Simulation summary

At the HISS level, the (001) surface plane of Ca<sub>3</sub>N<sub>3</sub>Ta (space group Cmcm) (5.1-Å-thick slab) shows a calculated bandgap of 1.7 eV.
According to PET-OMat-S (machine-learned potential), PuAs (space group Fm-3m) has a volume of 25 Å³ per atom.
At the mTASK level, the (001) surface plane of ordered Cs<sub>0.5</sub>Li<sub>0.5</sub>Cl (space group P4/nmm) (9.4-Å-thick slab) (remark: doubtful: the cell, or its vacuum, may be too small for this result) shows a calculated bandgap of 6.5 eV.
At the PBEsol level, the (110) surface of HfTi3Cu2 (space group P4mm) (8.4 Å film) shows an E<sub>vac</sub> − E<sub>F</sub> of 4.0 eV.
According to DD-r2SCANH, neutral antisite Mg on the Au sublattice in Au<sub>2</sub>MgO<sub>4</sub> (space group C2/c) (28-atom supercell) has a calculated maximum bandgap in the neighbourhood of the Fermi energy of 2.723 eV and a calculated HOMO-LUMO energy gap ΔE<sub>HL</sub> of 0.000 eV.
According to HSE12, CrHfP (space group Pnma) has a magnetization M of 1.0 μB/atom.
According to LDA, the (11-20) surface plane of GaHgSbTe (space group R3m) (6.6-Å-thick slab) (remark: doubtful: it includes the strain energy of another functional's geometry) has a γ<sub>surf</sub> of 0.4 J/m2.
According to PBEsol, the (100) surface plane of AgLaOSe (space group P4/nmm) (6.1-Å-thick slab) has an ionization energy of 3.7 eV.
At the r2SCAN level, a Cr dopant on a Fe site in FeZn<sub>4</sub>Zr (space group F-43m) (substituted fraction x = 1/4) shows a lattice parameter a of 7.098 Å, an average distance from the dopant site to its 16 nearest neighbors of 2.982 Å and a volume change per atom of 5.120 %.
According to r2SCAN+D4, a Cl dopant on a N site in zinc-blende GaN (substituted fraction x = 1/16) (remark: doubtful) has an energy of substitution of 4.9 eV.
At the r2SCAN+D3(BJ) level, a two-dimensional structure of Cl<sub>2</sub>OOs (space group Immm) (3 layers thick) shows an average nearest-neighbor distance of 2.117 Å, a z<sub>max</sub> − z<sub>min</sub> of the atomic positions of 14.33 Å and an average interlayer spacing of 5.577 Å.
At the r2SCAN level, the (100) surface plane of FeO<sub>6</sub>Sb<sub>2</sub> (space group P4<sub>2</sub>/mnm) (9.4-Å-thick slab) shows a magnetization M of 0.5 μB/atom.
According to MS-PBEl, a thin (001)-oriented layer of CrW (with a thickness of about 12 Å) has an E<sub>vac</sub> − E<sub>F</sub> of 4.2 eV.
At the PBEsol level, MnNi<sub>5</sub>Zn<sub>6</sub> (space group Immm) shows a lattice parameter a of 3.780 Å, a lattice constant b of 6.597 Å, a lattice constant c of 11.30 Å, a density ρ of 8.730 g/cm^3, an average nearest-neighbor distance of 2.479 Å and a shortest interatomic contact of 2.446 Å.
At the rVV10 level, a neutral Te vacancy (site 2 of 2) in Mo<sub>3</sub>NbSe<sub>6</sub>Te<sub>2</sub> (space group P3m1) (36-atom supercell) shows an average DOS within approximately ±0.4 eV of the Fermi level of 0.310 states/eV per atom.
At the HSE06 level, AlBiCsH (space group P3m1) shows a volume of 30 Å³ per atom.
According to PBEsol, the (010) surface of Pd13Ni2 (space group P-1) (12.6 Å film) has a γ<sub>surf</sub> of 2.0 J/m2.
According to r2SCAN, a neutral Cd interstitial in CdSb2 (space group I4122) (24-atom cell) has a calculated HOMO-LUMO energy gap ΔE<sub>HL</sub> of 0.000 eV.
At the r2SCAN level, the (001) surface plane of NbRh<sub>5</sub>Zr<sub>6</sub> (space group Immm) (6.9-Å-thick slab) shows an average DOS within approximately ±0.2 eV of the Fermi level of 0.903 states/eV per atom.
According to HSE06, the (11-20) surface plane of Cu<sub>2</sub>NiSr (space group R3m) (8.2-Å-thick slab) has an E<sub>vac</sub> − E<sub>F</sub> of 3.2 eV.
According to HSE06, a neutral Al vacancy in AlCoLiTa (space group F-43m) (32-atom host supercell, chemical potentials taken from the elemental phases) (remark: doubtful: it includes the strain energy of another functional's geometry) has a ΔE<sub>f</sub> of 5.3 eV.
According to r2SCAN, a neutral S vacancy (next to 1 Hf and 2 V) in a sheet of Hf2VS4Te2 (27-atom cell) has an E<sub>vac</sub> − E<sub>F</sub> of 5.3 eV.
At the HSE06 level, a thin (001)-oriented layer of CdF<sub>6</sub>Hf (thickness ≈ 8 Å, Br substituted for the outermost F) shows a calculated minimum direct band gap of 4.581 eV.
According to PET-OMat-S (machine-learned potential), AuC<sub>2</sub>GeHf<sub>4</sub> (space group Amm2) has a volume of 16 Å³ per atom.